formula, symmetry, system, theory, remark, ²⁹Si Fermi contact term [MHz], b(²⁹Si) (A∥ = a + 2b) [MHz]
4H-SiC, P6₃mc, "As-on-Si substitution neighboring a vanadium-on-Si substitution, 4H polytype, charge 0, spin 1, on the hexagonal site of Si and the quasi-cubic site of Si, about Cs symmetry, nucleus: Si with 4 C at 1.85 to 1.90 Å, 3.02 Å from the atom with the most spin, mean of 2 alike", HSE06, the isotropic part lacks core polarization, -17.6, -0.97